Calculations on a nitrogen-on-aluminum antisite (N_Al) in wurtzite AlN [P63mc, #186] (charge +1, spin 1/2, about Cs symmetry, nucleus: Al with 4 N at 1.86 to 2.11 Å, 3.12 Å from the atom with the most spin) with HSE06 (remark: the isotropic part lacks core polarization) yield an aluminum-27 A-tensor principal value closest to zero of 20.5 MHz, an intermediate-magnitude principal component of A(²⁷Al) of 20.9 MHz and a largest-magnitude principal value of the ²⁷Al hyperfine tensor of 30.2 MHz.
Calculations on a carbon interstitial (C_i) in alpha-Al2O3 [R-3c, #167] (charge +1, spin 1/2, about C1 symmetry, nucleus: Al with 6 O at 1.82 to 2.11 Å, 2.77 Å from the atom with the most spin) with HSE06 (remark: this charge is never the stable one; the isotropic part lacks core polarization) yield an aluminum-27 A-tensor principal value closest to zero of 26.8 MHz, an intermediate-magnitude principal component of A(²⁷Al) of 27.2 MHz and a largest-magnitude principal value of the ²⁷Al hyperfine tensor of 32.5 MHz.